DFT results

a single Cu adatom on Mo(110) with Al in a quarter of its top layer by r2SCAN+rVV10 (remark: not checked against measurements; the added element's arrangement is assumed) → lowest-barrier direction's hop activation energy 0.399 eV
α-cristobalite SiO2(101) with 4.9 single silanols per nm², band of the O-H stretch of weakly hydrogen-bonded OH bonded to Si (the lower in wavenumber of 2 such; one mode per cell) at the reacting site before the step O-HfCl3* + NH3 → O-HfCl2(NH2)* + HCl (earlier: HfCl4 binds at O-H and loses Cl as HCl), 1.6 nm² cell by GGA-PBEsol (remark: not checked against measurements; rough, from few k-points) → IR band intensity per simulation cell (sum over both field directions parallel to the surface) 770 km/mol
InGaZnO4 (space group P2/m), Hf on In's site next to a vacancy of O, with its cations ordered, on the In site with 6 O neighbours at a mean 2.19 Å and the O site with 1 Ga + 3 In neighbours at a mean 2.15 Å, net spin 0 μB at charge +3 and 1 μB at charge +2 by HISS (remark: one charge is never the lowest (negative U); the pair isn't bound at some charges; such barriers missed their lab check, and real ones can be far lower) → classical barrier for hole capture at charge state +2 (configuration-coordinate diagram) 1.01 eV
W in place of Hf at the 180° domain wall on (010) in polar orthorhombic (Pca21) HfO2, with the tetragonal pattern reversed and the polar layers in register, which is locally Pbca, charge +2, defect at (0, 0, 0) of the non-polar parent's cell, one defect per 53 Å² of wall, wall moving with oxygen crossing the cation plane by LDA on r2SCAN+rVV10 geometries (remark: not checked against measurements) → intrinsic domain-wall motion barrier (no defect) for the same wall area 0.840 eV
isolated neutral S–Sn atom pair, lowest-energy electronic solution found, head-on encounter, energy as ECM by scalar-relativistic LDA (remark: not checked against measurements) → minimum interatomic separation R_min in a collision at 1000 eV 0.570 Å, minimum interatomic separation R_min in a collision at 3000 eV 0.3855 Å
aqueous cleavage of the Si-Si bond of SiH3-SiH3 (a cluster model of silicon) by two HF, 3 extra explicit H2O, [preassociated etchant] = 1 M, direct route, no adduct by r2SCAN-D4/SMD//B3LYP-D4 (remark: this method missed its lab check) → ΔG(separated reactants → reactant complex) at 25 °C 26.7 kJ/mol, ΔG(separated reactants → TS, 25 °C) for concerted Si–F formation, Si–Si cleavage and 5 H transfers 115.0 kJ/mol, ΔG of the product complex vs. separated reactants (25 °C) -45.5 kJ/mol
wurtzite-structure GaN containing 4.17 at.% zinc and 2.08 at.% tantalum relative to total cations, zero stress, one Ga45Zn2TaN48 SQS supercell, best unconstrained minimum-energy path found for switching 48 f.u. by r2SCAN+rVV10 → transition-state volume per cation 23.36 Å³, lattice parameter ratio c/a of the transition-state structure 1.647, computed electronic band gap (at the transition state) 2.0 eV
gas-phase dissociative electron attachment e⁻ + ZrCl(OMe)3 → ZrCl(OMe)2⁻ + OCH3 by ωB97M-V//ωB97X-D3(BJ) (remark: not checked against measurements) → 0 K thermochemical threshold energy 4.28 eV
hydrogenated amorphous SiCN with 39 atomic percent hydrogen (simulated as Si36N22C28H54), reaction Si-H + H2 → Si-H + H2 of one molecule with one Si-H bond, at one 1.5 Å bond picked as typical, with the attacked Si bonded to 1 H, 1 N and 2 C, and the leaving H to 1 Si, in the product by r2SCAN+rVV10 (remark: the glass is a bond-switching model) → Si–H attack distance (target atom to the attacking atom of the molecule) 1.50 Å
In2O3 (Ia-3) at a substitutional F doping level of 1.9×10²¹/cm³ (4.17% of O positions), periodic neutral impurities, r2SCAN lattice of the undoped host, spin-orbit coupling neglected by TASK on r2SCAN geometries (remark: not checked against measurements) → EF − E_CBM of the pure host at equal electron concentration with a homogeneous compensating background charge 1.611 eV
gas-phase dissociative electron attachment e⁻ + BH(OiPr) → BH⁻ + OiPr by r2SCAN-D4//ωB97X-D3(BJ) (remark: not checked against measurements) → 0 K thermochemical threshold energy 4.95 eV
baddeleyite-type hafnium dioxide, interstitial boron atom (B_i), most stable geometry for each charge state by DD-r2SCAN (remark: not checked against measurements) → minimum principal component of the elastic dipole tensor, charge state -1, Fermi level at the valence band maximum (positive for expansion) 0.1 eV, median eigenvalue of Pij for q = -1 and EF = Ev (positive = lattice expansion) 7.7 eV, P_max(q = -1, EF = E_VBM), largest eigenvalue of the elastic dipole tensor (positive = expansion) 16.3 eV
gaseous W(OtBu)5 by PBE0-D3(BJ) → shortest W-O distance, centre to ligand 1.827 Å, d_max(W-O), center to ligand 1.944 Å, IAO partial charge of the central W atom 1.81 e, Bader partial charge on the W centre 2.83 e
Σ49 (9-14)[11-2] symmetric tilt grain boundary in fcc Rh by r2SCAN + Landauer transport (remark: this method missed its lab check) → ASR (area-specific resistance) 0.417 fΩ m², mean electron reflection probability 49.5 %, specific Landauer conductance (per unit area) 1.189 ×10¹⁵ S/m²
NH2/NH-terminated amorphous Si3N4 (4.3 NH2/nm², 4.3 NH/nm²), trichloro(propyl)silane adsorbed, 1.16 nm² supercell by HSE06-D3(BJ)//r2SCAN+rVV10 (remark: not checked against measurements; one patch of a glass that a learned potential made; the slab has a lower form) → energy change on adsorption of the intact molecule (negative if bound) -0.84 eV
amorphous ternary oxide containing indium and zinc in a mole ratio of 1 to 2, hydroxyl's O at interstitial H (charge +1) by HSE06 ΔSCF on r2SCAN geometries (remark: a learned potential made the glass; some sites aren't minima in HSE06; some sites include a lasting rearrangement of the glass) → 1σ scatter in ΔEB(O 1s) over 8 sites 0.42 eV